DFT results

With r²SCAN, we obtain for SrAg3Sb2 (P-3m1) a formation enthalpy of -0.36 eV/atom.
Calculations on CaMgSi (calcium magnesium silicide) (P4/nmm) with r²SCAN yield a modulus of rigidity (G) of 40 GPa and a Young's modulus (Y) of 96 GPa.
With HSE, we obtain for Cd$_{8}$Te$_{7}$S (F$\bar{4}$3m) a calculated energy band gap of 1.30 eV.
With PBEsol+DMFT at 600 K with a fixed double counting, we obtain for the Mn-Co-Al compound Mn$_{2}$Co$_{3}$Al (P$\bar{3}$m1) (double counting: fixed, bands: pbesol, kelvin: 600) a spectral weight on magnetic ions normalised to the total at the poorer edge of the DMFT energy gap, assigned 0 if there is no gap or a broad band sets it of 0.00 %.
Calculations on Bi2FeGaO6 (P1) with r²SCAN yield a max. atomic moment of 3.65 μB, a spontaneous magnetization of 0.00 T and a magnetic energy difference ΔE = E$_{other}$ − E$_{FM}$ (lowest-energy other order) of -105 meV per magnetic atom.
Calculations on Gd2CoSn4 (Amm2) with r²SCAN yield a bulk modulus B of 69 GPa.
Calculations on the lithium bismuth fluoride LiBiF$_{4}$ (I4$_{1}$/a) with r2SCAN+rVV10, Reuss's bound at 300 K yield a B$_{R}$ (300 K, r2SCAN) of 74.6 GPa.
With r²SCAN, we obtain for the thallium zinc fluoride TlZnF$_{3}$ (Pm$\bar{3}$m) a calculated energy band gap of 4.39 eV.
Calculations on hexagonal Y2O2S (P-3m1) with r²SCAN yield a bulk modulus B of 127 GPa.
With r2SCAN+U, we obtain for NiMnSc2O6 (R3) a bulk modulus B of 198 GPa.
Calculations on InAsTe$_{3}$ (P2$_{1}$/m) with vdW-DF-cx yield a volumetric mass density of 6.54 g/cm³, a ΔE vs. competing phases of 3 meV per atom and a density of states at the Fermi level of 0.13 per eV per atom.
Calculations on Rb$_{2}$TeSe$_{4}$ (C2/m) with HSE yield a calculated energy band gap of 1.66 eV.